According to r2SCAN+rVV10, NaMnPaSe4 [Imma] has a conduction-band effective mass along b of 5.2 m₀ and an electron mass parallel to the a-axis of 38 m₀.

At the r2SCAN level, monoclinic beta-molybdenum trioxide shows an energy separation between the two highest valence bands of 0.00 eV.

According to r2SCAN, Sc2NiPt3 [Cmmm] has a cell volume per atom of 15.6 Å³ per atom.

At the r2SCAN level, Sc5Au2 [Ibam] shows a plasma energy of 1.12 eV, an rms Fermi velocity ⟨v_F²⟩^(1/2) of 1.61 ×10⁵ m/s, a ρ_0λ product of 69.4 ×10⁻¹⁶ Ω m², a minimum plasma frequency of 0.87 eV, a largest principal value of ω_p of 1.42 eV and a ρ × λ (best axis) of 46.3 ×10⁻¹⁶ Ω m².

At the r2SCAN level, Mo5B3 [I4/mcm] shows an elastic tensor component C11 of 556 GPa, an elastic tensor component C12 of 158 GPa, an elastic tensor component C13 of 214 GPa, an elastic tensor component C33 of 502 GPa, an elastic tensor component C44 of 192 GPa and an elastic tensor component C66 of 171 GPa.

According to r2SCAN+U, TiV2O4 [Fd-3m] has a pressure coefficient of the band gap dE_g/dP of -7.1 meV/GPa, a computed change in band gap per unit volumetric strain of 1.28 eV, a computed direct band gap deformation potential ∂E_g,dir/∂ln V of 1.09 eV, a slope of ln(magnetic moment) vs. ln(volume) of 0.33 and a bulk modulus B of 181 GPa.

At the r2SCAN level, NiPtZn2 [Fm-3m] shows an optical reflectivity R at 450 nm of 57 %, an optical reflectivity R at 550 nm of 54 %, an optical reflectivity R at 633 nm of 50 % and an optical reflectivity R at 650 nm of 51 %.

According to r2SCAN+rVV10 shifted to the HSE06 gap, K2TlAuCl6 [P-1] has a n_∞ of 2.20, an electronic dielectric constant of 4.82, a real part of the complex refractive index at 589 nm of 2.84, a long-wavelength birefringence of 0.504, a birefringence (λ = 589 nm) of 1.500 and a direct optical absorption onset E_onset at 1 μm⁻¹ of 1.81 eV.